Simulation summary

At the r²SCAN level, rhombohedral MgPbSe2(11-20) surface in R3m (d_slab = 8.0 Å) shows a specific surface energy of 0.3 J/m².